Within G₀W₀@r2SCAN, Ti(NH3)2(CH4)F4·H2O (P1, No. 1) (gap: G0W0) is found to have a computed lowest direct QP bandgap (G0W0, before subtracting the exciton binding energy) of 8.28 eV.

Within G₀W₀@r2SCAN, BaTeF6 (R-3, No. 148) (gap: G0W0) is found to have a computed lowest direct QP bandgap (G0W0, before subtracting the exciton binding energy) of 6.65 eV.

olivine-type Mg2GeS4 (gap: G0W0) was studied in G₀W₀@r2SCAN, where its computed lowest direct QP bandgap (G0W0, before subtracting the exciton binding energy) equals 4.34 eV.

CaO2 (calcium peroxide) (Pa-3, No. 205) (gap: G0W0) was studied in G₀W₀@r2SCAN, where its computed lowest direct QP bandgap (G0W0, before subtracting the exciton binding energy) equals 7.15 eV.

Within G₀W₀@r2SCAN, double perovskite Sr2MgTeO6 (I4/m, No. 87) (gap: G0W0) is found to have a computed lowest direct QP bandgap (G0W0, before subtracting the exciton binding energy) of 5.60 eV.

Within G₀W₀@r2SCAN, (C2H6)(CH4)(HCl)2(PClF2) (P1, No. 1) (gap: G0W0) is found to have a computed lowest direct QP bandgap (G0W0, before subtracting the exciton binding energy) of 9.57 eV.

Within G₀W₀@r2SCAN, Rb7GaP8O24 (P1, No. 1) (gap: G0W0) (remark: may be a smaller cell's indirect gap) is found to have a computed lowest direct QP bandgap (G0W0, before subtracting the exciton binding energy) of 7.81 eV.

Dy2MgTiO6 (P21/c) (gap: G0W0) was studied in G₀W₀@r2SCAN (remark: 4f levels left out), where its computed lowest direct QP bandgap (G0W0, before subtracting the exciton binding energy) equals 5.77 eV.

Within G₀W₀@r2SCAN, K11In(PO4)4 (P1, No. 1) (gap: G0W0) is found to have a computed lowest direct QP bandgap (G0W0, before subtracting the exciton binding energy) of 6.44 eV.

Sc2Ge2O7 (scandium pyrogermanate) (Fd-3m, No. 227) (gap: G0W0) was studied in G₀W₀@r2SCAN, where its computed lowest direct QP bandgap (G0W0, before subtracting the exciton binding energy) equals 6.57 eV.

LiDy4MgHfTaO12 (P-1) (gap: G0W0) was studied in G₀W₀@r2SCAN (remark: 4f levels left out), where its computed lowest direct QP bandgap (G0W0, before subtracting the exciton binding energy) equals 6.48 eV.

Within G₀W₀@r2SCAN, glaserite-type K1.5Na0.5MoO4 (P-3m1, No. 164) (gap: G0W0) is found to have a computed lowest direct QP bandgap (G0W0, before subtracting the exciton binding energy) of 7.61 eV.

Rb4NaEr2(SeO3)F9 (R3m) (gap: G0W0) was studied in G₀W₀@r2SCAN (remark: 4f levels left out), where its computed lowest direct QP bandgap (G0W0, before subtracting the exciton binding energy) equals 8.47 eV.

Within G₀W₀@r2SCAN, ordered RbBr0.5Cl2.5 (P2_1/m, No. 11) (gap: G0W0) is found to have a computed lowest direct QP bandgap (G0W0, before subtracting the exciton binding energy) of 5.36 eV.

Within G₀W₀@r2SCAN, KCa3GaAl2Ge3O14 (P1) is found to have a computed lowest direct QP bandgap (G0W0, before subtracting the exciton binding energy) of 6.58 eV.

Within G₀W₀@r2SCAN, KMoSbO5 (P21/c) is found to have a computed lowest direct QP bandgap (G0W0, before subtracting the exciton binding energy) of 5.53 eV.

Rb7Na3Er4(IO3)F21 (R3m) was studied in G₀W₀@r2SCAN (remark: 4f levels left out), where its computed lowest direct QP bandgap (G0W0, before subtracting the exciton binding energy) equals 8.49 eV.

Within G₀W₀@r2SCAN, Ge2TeO6 (P-31m) (gap: G0W0) is found to have a computed lowest direct QP bandgap (G0W0, before subtracting the exciton binding energy) of 3.52 eV.

NaDy2NbO6 (P2_1/c, No. 14) (gap: G0W0) was studied in G₀W₀@r2SCAN (remark: 4f levels left out), where its computed lowest direct QP bandgap (G0W0, before subtracting the exciton binding energy) equals 5.90 eV.